Task: estimate the r2SCAN+rVV10 result for K2TiS3 (C2/c).
Answer: D_calc 2.37 g/cm³ and cohesive energy per atom 4.27 eV atom⁻¹

Q: What does r2SCAN+U give for Li2V2Si2O9 (Pbcn)?
A: The D_calc is 3.48 g/cm³ and the decomposition energy (negative if stable) is 28 meV atom⁻¹.

Q: What does r2SCAN+rVV10 give for TaMo2 (I4/mmm)?
A: The D_calc is 12.74 g/cm³, the decomposition energy (negative if stable) is -7 meV atom⁻¹, the cohesive energy per atom is 6.97 eV atom⁻¹ and the D(E_F) is 0.37 per eV per atom.

Q: What does DFT (LDA) give for hexagonal zirconium monoxide?
A: The D_calc is 7.24 g/cm³, the decomposition energy (negative if stable) is -71 meV atom⁻¹ and the D(E_F) is 0.04 per eV per atom.

Task: estimate the r2SCAN+rVV10 result for MnNb3Se8 (P6_3/mmc).
Answer: D_calc 6.14 g/cm³ and cohesive energy per atom 4.66 eV atom⁻¹

Q: What does DFT-r2SCAN give for TmPt7 (Fm-3m)?
A: The D_calc is 19.90 g/cm³, the decomposition energy (negative if stable) is 20 meV atom⁻¹ and the D(E_F) is 1.09 per eV per atom.

Task: estimate the r2SCAN+rVV10 result for K2Ca2Si2O7 (C2/m).
Answer: D_calc 2.90 g/cm³, decomposition energy (negative if stable) -1 meV atom⁻¹ and cohesive energy per atom 5.78 eV atom⁻¹

Q: What does DFT-r2SCAN give for La32SbN31 (Pm-3m)?
A: The D_calc is 6.77 g/cm³, the decomposition energy (negative if stable) is 73 meV atom⁻¹ and the cohesive energy per atom is 5.79 eV atom⁻¹.

Q: What does DFT-r2SCAN give for CoAlGe (P21/m)?
A: The D_calc is 6.10 g/cm³, the decomposition energy (negative if stable) is 165 meV atom⁻¹ and the D(E_F) is 0.55 per eV per atom.

Task: estimate the DFT-r2SCAN result for TiNb5C4 (C2/m).
Answer: D_calc 7.23 g/cm³, decomposition energy (negative if stable) 48 meV atom⁻¹, cohesive energy per atom 7.37 eV atom⁻¹ and D(E_F) 0.38 per eV per atom

Q: What does DFT-r2SCAN give for B2 LiMg (Pm-3m)?
A: The D_calc is 1.28 g/cm³, the decomposition energy (negative if stable) is -3 meV atom⁻¹ and the D(E_F) is 0.39 per eV per atom.

Q: What does r2SCAN+rVV10 give for CsSnTeSe2 (P-1)?
A: The D_calc is 4.96 g/cm³, the decomposition energy (negative if stable) is 32 meV atom⁻¹ and the cohesive energy per atom is 3.17 eV atom⁻¹.